Simulation summary

Within r2SCAN+D3(BJ), TiPtS3Se [P3m1] is found to have a ΔE_f of -1.01 eV atom⁻¹.
Within r2SCAN, Zr2Ru3GeSi3 [Amm2] (in the Zr2Ru3PdSi3 lattice) is found to have a mean nearest-neighbor separation of 2.514 Å and an average nearest-neighbor distance at the 5-coordinate Ge site of 2.567 Å.
CsCl-type iron monosilicide (biaxially strained by -1% in the (111) plane) was studied in HSE06, where its lowest optical-branch frequency at the BZ center (negative for an imaginary mode) equals 299.9 cm-1.
YPd [Cmcm] (-2.4% [010] uniaxial strain) was studied in HSE03 (remark: without LO-TO splitting), where its highest Γ-point phonon frequency equals 176 cm-1.
Within HSE06, NaRbSeO4 [I-4] is found to have a calculated band gap of 5.78 eV.
Within SevenNet-0+D3(BJ) (machine-learned potential), RbBaCO3F [P-6m2] is found to have a cell volume per atom of 19.4 Å^3/atom.
ordered TiS0.5Se1.5 [P-1] was studied in r2SCAN+rVV10, where its cell volume per atom equals 22.1 Å^3/atom.
CsKBe2Br6 [Cm] was studied in PBEsol, where its calculated band gap equals 4.36 eV.
Within HISS, NiPt [Pm-3m] (remark: doubtful) is found to have a mean Fermi speed of 4.932 10⁵ m/s.
Ti2GaN [R-3m] (+0.75% shear strain between [1-100] and [0001]) was studied in TM, where its DOS within ~0.2 eV of E_F equals 0.403 states/eV per atom, its mean Fermi speed equals 3.531 10⁵ m/s, its strain energy equals 0.317 meV per atom and its σ_shear equals 0.897 GPa.
Mg4Zn3O7 [I4/mmm] (biaxially strained by -4.5% in the (001) plane) was studied in PBEsol, where its strain energy equals 43.76 meV per atom and its mean in-plane stress (negative in compression) equals -17.99 GPa.
Within HSE06, lithium zinc phosphate (LiZnPO4) [I-4] (-0.5% [100] uniaxial strain) is found to have a calculated band gap of 6.24 eV.